Calculated properties

Formula	Symmetry	System	Theory	Remark	Result
CdSbO2F	P21/m	-0.5% biaxial strain in the (100) plane	HSE06+D3(BJ)	-	lowest zone-center optical phonon frequency (negative if imaginary) 13.39 cm^-1
Li3ClI2	Imm2	-	PBEsol	-	lowest zone-center optical phonon frequency (negative if imaginary) 41.70 cm^-1; average electronic part of the relative permittivity 3.138; mean long-wavelength refractive index 1.771
LaCoAl5	P4/mmm	at 1.5 GPa	HSE06	-	lowest zone-center optical phonon frequency (negative if imaginary) 142.0 cm^-1
YNb2Ni2	I4/mmm	-	MACE-MPA-0 (machine-learned potential)	-	lowest zone-center optical phonon frequency (negative if imaginary) 52.86 cm^-1
ordered Cs1.5K0.5AuP	Pm, No. 6	lattice parameters set to Cs3KAg2P2 values	PBEsol	-	lowest zone-center optical phonon frequency (negative if imaginary) 40.89 cm^-1
CsGaCdBr6	P312	on the lattice of CsScCdBr6	r²SCAN	-	lowest zone-center optical phonon frequency (negative if imaginary) 35.65 cm^-1
Cs2GaCl5	I4mm, No. 107	-	r²SCAN	-	lowest zone-center optical phonon frequency (negative if imaginary) 38.51 cm^-1; average electronic part of the relative permittivity 2.485; mean long-wavelength refractive index 1.576; optical anisotropy Δn (ne − no) -0.035
ordered In0.75Ga0.25P0.5Sb0.5	R3m, No. 160	biaxially strained by +3.6% in the (0001) plane	r²SCAN	-	lowest zone-center optical phonon frequency (negative if imaginary) 33.15 cm^-1
Mn2FeIn	F-43m, No. 216	-	PET-OMat-S (machine-learned potential)	not the ground state	lowest zone-center optical phonon frequency (negative if imaginary) 169.2 cm^-1
Eu2Au4ZnGaIn2	C222, No. 21	-	r²SCAN	-	lowest zone-center optical phonon frequency (negative if imaginary) 36.41 cm^-1
2H-NbSe2	P63/mmc	+4.5% shear strain between [1-100] and [0001]	vdW-DF-cx	-	lowest zone-center optical phonon frequency (negative if imaginary) 22.30 cm^-1
CuCNO	P63mc	-	PBEsol	doubtful: two programs disagree under PBEsol	lowest zone-center optical phonon frequency (negative if imaginary) -86.02 cm^-1
FeAuF6	R-3, No. 148	biaxially strained by +0.8% in the (10-10) plane	MACE-MPA-0 (machine-learned potential)	-	lowest zone-center optical phonon frequency (negative if imaginary) 37.11 cm^-1
CaMgPH	R-3m, No. 166	biaxially strained by +1% in the (11-20) plane	MACE-MPA-0 (machine-learned potential)	-	lowest zone-center optical phonon frequency (negative if imaginary) 109.9 cm^-1
NaBrF2	P6_3/mmc, No. 194	pressurized to 16 GPa	HSE06	-	lowest zone-center optical phonon frequency (negative if imaginary) -91.51 cm^-1
ordered Sn0.25Si0.75	P-4m2, No. 115	pressurized to 2 GPa	PBEsol+SOC	-	lowest zone-center optical phonon frequency (negative if imaginary) 78.76 cm^-1
Sr2GeO4	I4/mmm, No. 139	-	PBEsol	-	lowest zone-center optical phonon frequency (negative if imaginary) 127.1 cm^-1; average electronic part of the relative permittivity 4.091; mean long-wavelength refractive index 2.023; optical anisotropy Δn (ne − no) -0.004
Al6Si5	R-3c, No. 167	biaxially strained by -0.8% in the (0001) plane	MACE-MPA-0 (machine-learned potential)	-	lowest zone-center optical phonon frequency (negative if imaginary) 62.90 cm^-1
CsKNaSb	P-3m1, No. 164	-	PET-OMat-S (machine-learned potential)	-	lowest zone-center optical phonon frequency (negative if imaginary) 31.68 cm^-1
CsSnH	Ama2, No. 40	[010]–[100] shear strain: +1.5%	LDA	-	lowest zone-center optical phonon frequency (negative if imaginary) 44.50 cm^-1
ordered Cd0.5Hg0.25Zn0.25S0.25Te0.75	Amm2, No. 38	-	LDA	-	lowest zone-center optical phonon frequency (negative if imaginary) 12.41 cm^-1
Hf2IrPd	Fm-3m, No. 225	lattice parameters set to Hf2MnPd values	HSE06	-	lowest zone-center optical phonon frequency (negative if imaginary) 71.81 cm^-1
Cu2ZnY2Se5	Cm	on the lattice of Cu2ZnIn2Se5	PBEsol	-	lowest zone-center optical phonon frequency (negative if imaginary) 20.82 cm^-1
BaSeSO6	R3, No. 146	-	PET-OMAD-S+D3(BJ) (machine-learned potential)	-	lowest zone-center optical phonon frequency (negative if imaginary) 34.74 cm^-1